compound; symmetry; case; method; remark; ionisation energy [eV]
orthorhombic cesium manganese tin telluride Cs₂MnSnTe₄(001) surface; Fddd, orthorhombic; 19.0-Å-thick slab; HISS; -; 5.03
CsKCd2Sb2; P-3m1; (11-20) surface, 4.8 Å film; TASK; -; 2.69
trigonal potassium iridium sulfide KIrS₂(112̄0) surface; P3̄m1, trigonal; 11.0-Å-thick slab; MS-PBEl; -; 3.18
Sc2BiSbO8; Cmmm; (010) surface, 6.9 Å film; HISS; -; 9.40
monoclinic RuSeTe(100) surface; P2₁/c, monoclinic; 12.3-Å-thick slab; r²SCAN; -; 4.75
tetragonal Hg₃STe₂(100) surface; I4̄m2, tetragonal; 6.7-Å-thick slab; HSE; -; 5.42
orthorhombic Li₅NBr₂(010) surface; Immm, orthorhombic; 12.0-Å-thick slab; HISS; -; 4.01
trigonal SnGeSiO₆(112̄0) surface; P312, trigonal; 7.2-Å-thick slab; r²SCAN; doubtful: the cells may differ in a second way, such as a distortion that only some of them made, so their differences needn't come from the stated change; 8.01
hexagonal intermetallic InBi(112̄0) surface; P6₃mc, hexagonal; 9.5-Å-thick slab; SOGGA; -; 4.30
In2Al3As5; Cm; (010) surface, 4.1 Å film; r2SCAN+rVV10; -; 5.67
honeycomb Li₂IrO₃(010) surface; -; 12.6-Å-thick slab; DFT-LDA; -; 5.37
monoclinic Ba₂CdB₂O₆(100) surface; C2/m, monoclinic; 12.7-Å-thick slab; HSE03; -; 4.91
trigonal hafnium tin platinum sulfide HfSnPtS₆; P312, trigonal; 2D form, 4L; r2SCAN+rVV10; doubtful: the cell may not be fully relaxed; 6.74
monoclinic scandium gallium aluminum nitride Sc₂Ga₃AlN₆(100) surface; C2/m, monoclinic; 9.1-Å-thick slab; r²SCAN; -; 4.36
rhombohedral Pb₄CdSTe₄(112̄0) surface; R3̄m, rhombohedral; 4.4-Å-thick slab; r2SCAN+rVV10; -; 5.06
rhombohedral cadmium zinc telluride CdZn₃Te₄(112̄0) surface; R3m, rhombohedral; 8.7-Å-thick slab; GGA-PBEsol; -; 5.23